Simulation summary

[r2SCAN+rVV10] Ru(0001), with a quarter layer of O in hcp hollows (2×2), surface Ru atom (bonded to 9 Ru, and to N of the adsorbate; 1.2 Å below the adsorbate-free surface's top heavy atom) beside intact adsorbed NH2, coverage 0.99 per nm²: d_min(Ru–Ru) = 2.57 angstrom, max. Ru-Ru bond distance = 2.74 angstrom, Ru–N bond length to the adsorbate = 2.07 angstrom